Calculated properties

MACE-MPA-0+D3(BJ) (machine-learned potential) predicts that VMgO2 (C2/m, No. 12) has a G_H of 84.38 GPa, an E_VRH of 219.5 GPa, a Hill-averaged Poisson ratio of 0.301, an isotropic aggregate V_P of 8.260 km s⁻¹, a shear sound speed (polycrystalline) of 4.411 km s⁻¹ and a Debye temperature from elastic constants of 675.0 K.

HSEsol predicts that Ag2CaSe2 (P-3m1, No. 164) has a calculated bandgap of 1.44 eV.

MS-PBEl predicts that TiNb2Ru3 (P4/mmm) has a DOS within ~0.2 eV of E_F of 0.949 states/eV per atom.

GGA-PBEsol gives Ag3K3Sb2 (R-3m, No. 166) (remark: without LO-TO splitting) an ω_max(Γ) of 206 1/cm.

TASK gives YScGaN3 (P3m1) an orientationally averaged effective hole mass (harmonic average) of 0.707 m_0.

PET-OMAD-S+D3(BJ) (machine-learned potential) gives Mg3Zn2Te5 (I-4m2, No. 119) a wavenumber of the lowest-lying optical phonon at the Brillouin zone centre (negative if imaginary) of 30.44 1/cm.

MS-B86bl gives RhNi2Mg3 (P4/mmm) a V/N of 14.4 A^3/atom.

HISS gives CoO (R3m, No. 160) a maximum site-projected spin moment of 2.582 μ_B. Measurements on CoO (Fm-3m) find an ordered moment of 3.8 μB (for Co, bulk).

MACE-MPA-0 (machine-learned potential) gives ZnCdMgO3 (P-3m1, No. 164) (under uniaxial strain of -3% in the [0001] direction, other dimensions fixed) an E_strain of 8.487 meV/atom and a uniaxial stress (+ tensile, − compressive) of -8.283 GPa.

r²SCAN predicts that MnSrBaTeO6 (F-43m, No. 216) (remark: not the ground state) has a formation energy per atom of -2.31 eV/atom.

r²SCAN gives TiCoGe (P-62m) (+2.4% biaxial strain in the (0001) plane) (remark: doubtful: the cells may be in different spin or electronic states, so their differences needn't come from the stated change) a net magnetization of 0.41 μB/atom.

r²SCAN gives CuMoNbTi (F-43m, No. 216) (under biaxial strain of +0.5% in the (001) plane) (remark: without LO-TO splitting) an ω_max(Γ) of 237 1/cm.

HSE gives δ-TiN (under biaxial strain of -1% in the (111) plane) a calculated bandgap of 0.00 eV. Experimentally, unstrained TiN (rock-salt (B1), Fm-3m) has a band gap of 0 eV (a metal, no gap).

PET-OMAD-S (machine-learned potential) predicts that Be2SnGeBi2As2 (C2, No. 5) has a formation energy per atom of 0.08 eV/atom.

GGA-PBEsol gives NaIrSe2 (R3m) a bulk modulus of 63 GPa.

HSE06+D3(BJ) predicts that ZnVBr4 (C2/m, No. 12) (remark: not the ground state) has a net magnetization of 0.50 μB/atom.

HSE gives Pb5Se3Te2 (Immm, No. 71) (P = 1 GPa) a calculated bandgap of 0.70 eV.

r2SCAN+SOC predicts that AgTaGe2 (P4/nmm, No. 129) has a DOS within ~0.2 eV of E_F of 0.287 states/eV per atom.

optPBE-vdW predicts that CoPSe (P2_13, No. 198) has a formation energy per atom of -0.42 eV/atom.

r²SCAN gives TaMoN (P4/nmm) a bulk modulus of 322 GPa.

GGA-PBEsol predicts that As4Te3 (R-3m, No. 166) has a calculated bandgap of 0.00 eV.

TPSS predicts that GaPt2Ca2 (Immm, No. 71) (constrained to the Ca2Pt2Sn lattice) has a DOS within ~0.2 eV of E_F of 0.457 states/eV per atom.

r²SCAN gives InSc2N3 (P-3m1, No. 164) a wavenumber of the lowest-lying optical phonon at the Brillouin zone centre (negative if imaginary) of 124.2 1/cm, a lattice thermal conductivity (κ_xx + κ_yy + κ_zz)/3 at 300 K of 14.06 W/(m·K), a lattice thermal conductivity perpendicular to the c axis at 300 K of 15.56 W/(m·K), a c-axis lattice thermal conductivity at 300 K of 11.05 W/(m·K) and a Tr(κ_L)/3 at 300 K with zero isotopic mass variance of 14.08 W/(m·K).

GGA-PBEsol gives AlLa2Mg (P4/mmm, No. 123) a ρλ perpendicular to the c-axis of 16.44 10⁻¹⁶ Ω m² and a bulk resistivity × MFP, c direction of 15.79 10⁻¹⁶ Ω m².

SevenNet-l3i5 (machine-learned potential) gives Nb2O3 (C2/c, No. 15) a formation energy per atom of -2.18 eV/atom.

GGA-PBEsol predicts that Ni4Mn3Co (P4/mmm, No. 123) (under uniaxial strain of +2.4% in the [110] direction, other dimensions fixed) (remark: not the ground state) has a wavenumber of the lowest-lying optical phonon at the Brillouin zone centre (negative if imaginary) of 89.12 1/cm.

MACE-MPA-0 (machine-learned potential) predicts that Li2CdSnBr6 (R3) (+0.75% biaxial strain in the (10-10) plane) has a V/N of 28.8 A^3/atom.

DFT-LDA gives MgYPdAg (F-43m) a calculated bandgap of 0.00 eV.

TM gives SnW3Se4Te4 (Pmm2, No. 25) (remark: doubtful: it includes the strain energy of another functional's geometry) a formation energy per atom of -0.16 eV/atom.

GGA-PBEsol predicts that GePb2Te3 (P-3m1, No. 164) has a mass density of 7.836 g/cm³, a nearest-neighbor distance averaged over all atoms of 3.097 Å, a unit-cell parameter a of 4.410 Å, a unit-cell parameter c of 10.95 Å and an avg. NN distance at the Pb site (6 neighbors) of 3.205 Å.

r²SCAN gives CrBa2SbO6 (Fm-3m, No. 225) (under biaxial strain of +1.5% in the (111) plane) a net magnetization of 0.30 μB/atom.

TM gives Cu2MgO3 (Pmmn, No. 59) a DOS within ~0.4 eV of E_F of 0.355 states/eV per atom.